Calculated properties

| Crystal | Symmetry | Case | Method | Remark | Result |
|---|---|---|---|---|---|
| TiPt₃Ag₂ | #10 | - | GGA-PBEsol | - | N(E) within ~0.4 eV of E_F 0.448 states/eV per atom |
| Ti₃ZnN | #194 | O incorporated on the N sublattice (O(N)), on 1 of 6 sublattice sites | GGA-PBEsol | - | N(E) within ~0.4 eV of E_F 0.467 states/eV per atom |
| Pt₂PdSi₄ | #166 | Ir incorporated on the Pt sublattice (Ir(Pt)), on 1 of 8 sublattice sites | LDA | - | N(E) within ~0.4 eV of E_F 0.335 states/eV per atom |
| ordered IrIn₀.₅Ga₀.₅ | #123 | Tl incorporated on the Ga sublattice (Tl(Ga)), on 1 of 8 sublattice sites | GGA-PBEsol | - | N(E) within ~0.4 eV of E_F 0.336 states/eV per atom |
| MoAl₅ | #182 | Hf incorporated on the Mo sublattice (Hf(Mo)), on 1 of 8 sublattice sites | GGA-PBEsol | - | N(E) within ~0.4 eV of E_F 0.249 states/eV per atom |
| 4Hb-TaS₂ | #194 | Ni incorporated on the Ta sublattice (Ni(Ta)) (site 1 of 2), 8.33% Ni doping | rVV10 | - | N(E) within ~0.4 eV of E_F 0.512 states/eV per atom; spin polarization P close to the Fermi level 7.98 %; largest on-site spin moment 1.006 μB |
| CaLaAl2Si2 | P-3m1 | - | vdW-DF-cx | - | N(E) within ~0.4 eV of E_F 0.429 states/eV per atom |
| HfCo₆Si₆ | #191 | - | PBEsol+SOC | - | N(E) within ~0.4 eV of E_F 0.621 states/eV per atom |
| IrPt2Al3 | Fmmm | Ge substituting for Al (next to 4 Al, 2 Ir and 6 Pt), 1 in 12 | HSE06 | - | N(E) within ~0.4 eV of E_F 0.179 states/eV per atom |
| Sr₃CaFe₄O₁₂ | #38 | Ba incorporated on the Sr sublattice (Ba(Sr)) (site 3 of 3), on 1 of 6 sublattice sites | HSE12 | - | N(E) within ~0.4 eV of E_F 0.067 states/eV per atom; spin polarization P close to the Fermi level 99.86 %; M_tot per cell 32 μB; largest on-site spin moment 3.732 μB |
| VW₃N₄ | #25 | - | GGA-PBEsol | - | N(E) within ~0.4 eV of E_F 0.502 states/eV per atom |
| Ag₉Zn₂Al | #123 | neutral Zn on the Ag site (Zn(Ag)) (site 2 of 4), 24-atom simulation cell | r²SCAN+D3(BJ)-ATM | - | N(E) within ~0.4 eV of E_F 0.296 states/eV per atom |
| Zr₆TiC₇ | #166 | - | HSE06 | - | N(E) within ~0.4 eV of E_F 0.113 states/eV per atom |
| Mg₅IrPd₄ | #123 | - | HSE12 | - | N(E) within ~0.4 eV of E_F 0.210 states/eV per atom |
| filled skutterudite EuFe₄P₁₂ | - | - | GGA-PBEsol | - | N(E) within ~0.4 eV of E_F 0.657 states/eV per atom; spin polarization P close to the Fermi level 39.46 %; largest on-site spin moment 6.519 μB |
| HfPd₉Zn₂ | #123 | Mg incorporated on the Zn sublattice (Mg(Zn)), on 1 of 4 sublattice sites | HSE06 | - | N(E) within ~0.4 eV of E_F 0.574 states/eV per atom |
| NbW3Mo2C3 | P3m1 | neutral W vacancy (site 3 of 3), 36-atom cell | r²SCAN | - | N(E) within ~0.4 eV of E_F 0.416 states/eV per atom |
| A15 V₃Al | - | In incorporated on the Al sublattice (In(Al)), on 1 of 8 sublattice sites | HSE12s | - | N(E) within ~0.4 eV of E_F 0.948 states/eV per atom |
| Au3Ag9Sn4 | P3m1 | - | r²SCAN | - | N(E) within ~0.4 eV of E_F 0.330 states/eV per atom |
| Co2AlGe | Fm-3m | Si substituting for Al, 1 in 8 | r²SCAN+rVV10 | - | N(E) within ~0.4 eV of E_F 0.274 states/eV per atom; spin polarization P close to the Fermi level 38.81 %; M_tot per cell 11.48 μB; largest on-site spin moment 0.853 μB |
| Ba2CoPtO6 | I4/mmm | - | GGA-PBEsol | not the ground state | N(E) within ~0.4 eV of E_F 0.621 states/eV per atom; spin polarization P close to the Fermi level -66.34 %; largest on-site spin moment 2.770 μB |
| Ca₃Pd₉B₂Ge | #164 | - | LDA | - | N(E) within ~0.4 eV of E_F 0.342 states/eV per atom |
| NbMoAlC | #186 | Cr incorporated on the Mo sublattice (Cr(Mo)), on 1 of 8 sublattice sites | HSE06 | - | N(E) within ~0.4 eV of E_F 0.354 states/eV per atom |
| V₂Ru₃Ir₃ | #187 | Au incorporated on the Ir sublattice (Au(Ir)), on 1 of 9 sublattice sites | HSE06 | - | N(E) within ~0.4 eV of E_F 0.642 states/eV per atom |